## aqueous [In(NO₃)₃(H₂O)₃] complex, octahedral, singlet, ligand bound by 3 O; ligand, in any protonation state: nitrate
B3LYP-D4/C-PCM with no outer waters results
shortest In–O(ligand) bond length: 2.190 angstrom
longest bond length from In to the ligand's O: 2.211 Å
shortest bond distance between indium and an aqua ligand: 2.194 angstrom
d_max(In–OH2): 2.205 angstrom